Calculated properties

DFT (r2SCAN) predicts that a neutral Cs vacancy in Cs2Pb2STe2 in C2/m (28-atom cell, from the pure elements) has an E_form of 2.6 eV. MACE-MPA-0 (machine-learned potential) predicts that neutral antisite sulfur on the tellurium sublattice (STe) (site 1 of 3) in Cd6STe5 in C222, No. 21 (24-site supercell, all Δμ = 0 relative to the elemental phases) has an E_form of -0.1 eV. hybrid DFT (HSE06) predicts that neutral antisite arsenic on the indium sublattice (AsIn) (site 5 of 6) in In6GaP4As3 in Cm, No. 8 (42-site supercell, all Δμ = 0 relative to the elemental phases) (remark: doubtful: it includes the strain energy of another functional's geometry) has an E_form of 2.2 eV. r²SCAN-L gives a neutral missing calcium atom (VCa) in Ca2RhAl3 in P63/mmc, No. 194 (36-site supercell, all Δμ = 0 relative to the elemental phases) (remark: doubtful: it includes the strain energy of another functional's geometry) an E_form of 2.1 eV.